Calculated properties

Compound & System & Method & Minimum non-bonding separation of adsorbate H from surface Cl [angstrom] & Largest Δr(O–H) upon adsorption [angstrom] & Largest Δr(C–H) upon adsorption [angstrom] & Largest Δr(C–O) upon adsorption [angstrom] \\
\hline
MeOH adsorbed on Si(111), with one Cl on each top Si atom & coverage 0.87 per nm², intact & r2SCAN+rVV10 & 2.69 & 0.002 & 0.001 & -0.001 \\